Task: estimate the PBEsol result for the band of the O-H stretch of OH bonded to Hf and Si (one mode per cell) at the reacting site before the step O-H* + O-Hf(OMe)3* → (O)2Hf(OMe)2* + MeOH (earlier: Hf(OMe)4 monomer binds at O-H and loses OMe as MeOH) on a-SiO₂ surface at a coverage of 4.1 OH/nm² (1.5 nm² per periodic cell) (remark: one small patch, and a learned potential made the glass).
Answer: avg. bond length (stretching bonds) 0.975 Å

Q: What does r²SCAN+rVV10 give for the band of the Si-C stretch of CH3 bonded to Si (mixed with the skeletal bend at Si bonded to C and three N; symmetric Si-N stretch of NH bonded to two Si; the higher in wavenumber of 2 such; one mode per cell) at the reacting site after the step N-H* + SiMe2(NMe2)2 → N-SiMe(NMe2)2* + CH4 on β-Si₃N₄(0001) with NH₂ and NH coverages of 6.0 and 6.0 nm⁻² (1.5 nm² per periodic cell) (remark: the product may have lower forms)?
A: The avg. bond length (stretching bonds) is 1.871 Å, the longitudinal Cartesian force constant between the bonded atoms is 14.3 eV/Å² and the contribution of the assigned motion to the band is 32 %.

Task: estimate the rev-vdW-DF2 result for the band of the antisymmetric Hf-O stretch of O bonded to three Hf and Mo (mixed with the Hf-O stretch of OH bonded to two Hf; the higher in wavenumber of 2 such; one mode per cell) at the reacting site after the step O-H* + MoF6 → O-MoF5* + HF on (1̄11) facet of monoclinic HfO₂ hydroxylated to 2.3 terminal and 2.3 bridging OH sites per nm² (1.3 nm² per periodic cell) (remark: other bonds also changed, which the equation doesn't show; the product may have lower forms).
Answer: avg. bond length (stretching bonds) 2.233 Å

Q: What does PBEsol give for the band of the O-H stretch of hydrogen-bonded OH bonded to Al and In (one mode per cell) at the reacting site before the step O-AlCl2* + H2O → O-AlCl(OH)* + HCl (earlier: AlCl3 monomer binds at O-H and loses Cl as HCl) on amorphous InGaZnO4 with 6.9 OH per nm² (1.2 nm² cell) (remark: one small patch, and a learned potential made the glass)?
A: The avg. bond length (stretching bonds) is 1.031 Å.

Task: estimate the r²SCAN+rVV10 result for the band of the C-H stretch of CH bonded to two C and Co (the lower in wavenumber of 2 such; 2 modes per cell) at the reacting site after the step CoCp(CO)2 → Co(C5H5)(CO)* + CO* on bare (110)-oriented Mo (1.1 nm² per periodic cell) (remark: the product may have lower forms).
Answer: avg. bond length (stretching bonds) 1.085 Å and longitudinal Cartesian force constant between the bonded atoms 32.6 eV/Å²

Q: What does PBEsol give for the band of the antisymmetric Hf-Cl stretch of Cl bonded to Hf (one mode per cell) at the reacting site after the step S-H* + HfCl4 → S-HfCl3* + HCl on (2×1)-reconstructed Ge(100) surface with each dimer capped by one SH and one H and all SH on the same side of the row (1.3 nm² per periodic cell) (remark: the product may have lower forms)?
A: The avg. bond length (stretching bonds) is 2.379 Å.

Q: What does rev-vdW-DF2 give for the band of the Ge-B stretch of BH2 bonded to two Ge (the higher in wavenumber of 2 such; one mode per cell) at the reacting site after the step BH3(g) → BH2* + H* (at the two atoms of one dimer (bare Ge and bare Ge)) on clean Si(001)-(2×1) surface (2.4 nm² per periodic cell) (remark: the product may have lower forms)?
A: The avg. bond length (stretching bonds) is 1.994 Å.

Task: estimate the r²SCAN+rVV10 result for the band of the antisymmetric Mo-O stretch of O bonded to Mo and Ru (one mode per cell) at the reacting site before the step MoO2Cl* → MoO2* + Cl* (earlier: MoO2Cl2 dissociates at its bond to Cl) on bare (0001)-oriented Ru (1.0 nm² per periodic cell).
Answer: avg. bond length (stretching bonds) 1.778 Å and longitudinal Cartesian force constant between the bonded atoms 28.6 eV/Å²